Simulation summary

When NbMoSeTe₃ in #156 (biaxial ε∥ = -3%, (0001) plane) is calculated with r²SCAN+rVV10 (remark: doubtful: two programs disagree under rVV10), the electronic density of states near the Fermi level (within about 0.2 eV) is 0.307 states/eV per atom.
We ran HSE12+SOC on Mg₃Sc₂Ru in #123 and found that its electronic density of states near the Fermi level (within about 0.2 eV) is 0.327 states/eV per atom.
When FeSi in Pm-3m (+2% biaxial strain in the (110) plane) is calculated with DFT (r2SCAN) (remark: doubtful: the average over energy may be far from the value at the Fermi level itself, and can even change the other way), the electronic density of states near the Fermi level (within about 0.2 eV) is 0.310 states/eV per atom.
When VWP₂ in #26 is calculated with r²SCAN+SOC, the electronic density of states near the Fermi level (within about 0.2 eV) is 0.571 states/eV per atom.
We ran hybrid DFT (HSE06) on MnAu₂ in #139 and found that its electronic density of states near the Fermi level (within about 0.2 eV) is 0.301 states/eV per atom, its spin polarization around the Fermi energy is -21.82 % and its largest local spin magnetic moment μ_spin is 4.440 Bohr magnetons. When it is measured, the ordered moment is 3 μB (CaC2 type, for Mn).
We ran rev-vdW-DF2 on LaAgSb in P-6m2 and found that its electronic density of states near the Fermi level (within about 0.2 eV) is 0.813 states/eV per atom and its average vF is 3.228 10⁵ m/s.
When AuSn₂ in #166 is calculated with DFT-PBEsol, the electronic density of states near the Fermi level (within about 0.2 eV) is 0.441 states/eV per atom, the average vF is 9.621 10⁵ m/s, the Drude plasma energy ħω_p averaged over directions is 7.371 eV, the Drude ħω_p (ab-plane component) is 7.681 eV, the ωp ∥ c is 6.707 eV and the ρ0λ averaged over transport directions is 10.21 10⁻¹⁶ Ω m².
When MnPdCuGe₂ in #119 is calculated with N12, the electronic density of states near the Fermi level (within about 0.2 eV) is 0.411 states/eV per atom, the spin polarization around the Fermi energy is -8.64 % and the largest local spin magnetic moment μ_spin is 3.378 Bohr magnetons.
We ran hybrid DFT (HSE06) on palladium in #225 (+3.6% strain applied along the [110] axis) and found that its electronic density of states near the Fermi level (within about 0.2 eV) is 1.407 states/eV per atom and its average vF is 4.041 10⁵ m/s.
When Nb2GeC MAX phase in P63/mmc is calculated with vdW-DF2, the electronic density of states near the Fermi level (within about 0.2 eV) is 0.400 states/eV per atom.
We ran DFT (r2SCAN) on Ni₃Ge in #194 (-1.2% strain applied along the [1-100] axis) and found that its electronic density of states near the Fermi level (within about 0.2 eV) is 0.678 states/eV per atom, its E_strain is 1.282 meV per atom and its uniaxial stress (tension positive) is -3.013 GPa.
We ran vdW-DF2 on Rh₃PtGa₂ in #164 and found that its electronic density of states near the Fermi level (within about 0.2 eV) is 0.563 states/eV per atom.
When NbW₂Au₃ in #123 (in the NbW₂Ir₃ lattice) is calculated with WC, the electronic density of states near the Fermi level (within about 0.2 eV) is 0.936 states/eV per atom.
When NbNiCuAl in #187 is calculated with DFT (r2SCAN), the electronic density of states near the Fermi level (within about 0.2 eV) is 0.443 states/eV per atom.
When Rh₂Co₃Ni in #12 (+1% strain applied along the [001] axis) is calculated with DFT-PBEsol, the electronic density of states near the Fermi level (within about 0.2 eV) is 1.355 states/eV per atom, the spin polarization around the Fermi energy is -19.94 %, the largest local spin magnetic moment μ_spin is 1.820 Bohr magnetons, the E_strain is 0.772 meV per atom and the uniaxial stress (tension positive) is 1.925 GPa.
We ran DFT (r2SCAN) on Ba₂AuCu in #160 (+2.4% strain along the [1-100] axis, no transverse cell relaxation) and found that its electronic density of states near the Fermi level (within about 0.2 eV) is 0.641 states/eV per atom, its average vF is 3.608 10⁵ m/s, its E_strain is 3.083 meV per atom and its uniaxial stress (tension positive) is 1.053 GPa.
We ran HSE12s on CrPbS2 in R-3m and found that its electronic density of states near the Fermi level (within about 0.2 eV) is 0.195 states/eV per atom, its spin polarization around the Fermi energy is 35.39 % and its largest local spin magnetic moment μ_spin is 3.013 Bohr magnetons.
When NbTiSb in #129 is calculated with HSE12s, the electronic density of states near the Fermi level (within about 0.2 eV) is 0.545 states/eV per atom.
When SnCd₃S₂Se₂ in #160 is calculated with DFT (r2SCAN), the electronic density of states near the Fermi level (within about 0.2 eV) is 0.076 states/eV per atom.
When ZrZnInAl in #47 is calculated with DFT (LDA), the electronic density of states near the Fermi level (within about 0.2 eV) is 0.249 states/eV per atom and the average vF is 8.265 10⁵ m/s.
When NbTaSi₂C₄ in #156 is calculated with r²SCAN+SOC, the electronic density of states near the Fermi level (within about 0.2 eV) is 0.349 states/eV per atom.
When PdAgZnIn in #216 is calculated with rMGGAC, the electronic density of states near the Fermi level (within about 0.2 eV) is 0.271 states/eV per atom and the average vF is 12.91 10⁵ m/s.
When PdAuZn in Cm (-2.25% biaxial strain in the (001) plane, other dimensions held) is calculated with DFT (LDA), the electronic density of states near the Fermi level (within about 0.2 eV) is 0.201 states/eV per atom, the E_strain is 20.82 meV per atom and the mean in-plane stress σ∥ (positive = tensile) is -10.93 GPa.
When NbTiSi in #189 is calculated with mBEEF, the electronic density of states near the Fermi level (within about 0.2 eV) is 0.709 states/eV per atom.
When PtPdSe₄ in #12 is calculated with vdW-DF-cx, the electronic density of states near the Fermi level (within about 0.2 eV) is 0.358 states/eV per atom.
When YAg₂Ga₂ in #139 is calculated with DFT-PBEsol, the electronic density of states near the Fermi level (within about 0.2 eV) is 0.525 states/eV per atom, the arithmetic mean of the Voigt and Reuss shear moduli is 29.10 GPa, the E_VRH is 79.20 GPa, the elastic stiffness c11 is 116.1 GPa, the elastic stiffness c12 is 74.79 GPa and the elastic stiffness c13 is 86.46 GPa.
When Nb₄ZnSiC₂ in #187 is calculated with DFT (LDA), the electronic density of states near the Fermi level (within about 0.2 eV) is 0.439 states/eV per atom.
We ran vdW-DF-cx on Zn₃SnS₂Se₂ in #65 and found that its electronic density of states near the Fermi level (within about 0.2 eV) is 0.167 states/eV per atom.
We ran hybrid DFT (HSE06) on IrAgCu₂ in #25 and found that its electronic density of states near the Fermi level (within about 0.2 eV) is 0.477 states/eV per atom and its average vF is 5.078 10⁵ m/s.
When MgCu₂In in #225 is calculated with DFT (r2SCAN), the electronic density of states near the Fermi level (within about 0.2 eV) is 0.200 states/eV per atom, the average vF is 13.33 10⁵ m/s, the arithmetic mean of the Voigt and Reuss shear moduli is 42.02 GPa, the E_VRH is 109.7 GPa, the elastic stiffness c11 is 115.8 GPa and the elastic stiffness c12 is 82.51 GPa.
When TiAl3-type Pd₃In (+2.25% strain along the [110] axis, no transverse cell relaxation) is calculated with optB88-vdW, the electronic density of states near the Fermi level (within about 0.2 eV) is 0.412 states/eV per atom, the average vF is 6.378 10⁵ m/s, the E_strain is 4.686 meV per atom and the uniaxial stress (tension positive) is 4.028 GPa.
When MgTaI₄ in #166 is calculated with r²SCAN+rVV10 (remark: doubtful: a missing or small moment may come from starting with too little spin, or none), the electronic density of states near the Fermi level (within about 0.2 eV) is 0.368 states/eV per atom.